Calculated properties

Crystal	Space group	Method	Volume per atom [Å³/atom]
SrPd2SiAs	I4mm	r2SCAN	19.0